amorphous InGaZnO4 of low density (4.75 g/cm³), O atom (bonded to 3 In and 1 Zn; 3.18 Å from the defect) at an O vacancy (charge 0; the missing O was bonded to 3 In; nearest metals In at 1.8 Å, In at 1.9 Å, In at 2.3 Å, Ga at 3.2 Å and Zn at 3.6 Å)
functional: r2SCAN
remark: such values missed their lab check; a learned potential made the glass
oxygen-17 quadrupolar coupling C_Q: 3.39 MHz
quadrupole asymmetry parameter η: 0.17